| crystal | space group | functional | result |
|---|---|---|---|
| V₂Fe₃Co₄ | No. 12 | r2SCAN meta-GGA | vanadium 3d occupation number per atom 4.0; centre of gravity of the occupied V 3d states with respect to the Fermi energy -2.50 eV; iron 3d occupation number per atom 6.7; centre of gravity of the occupied Fe 3d states with respect to the Fermi energy -3.18 eV; cobalt 3d occupation number per atom 7.7; centre of gravity of the occupied Co 3d states with respect to the Fermi energy -3.12 eV |
| Rb₂Ti(PO₄)₂ | No. 147 | r2SCAN meta-GGA | bulk modulus B 47 GPa |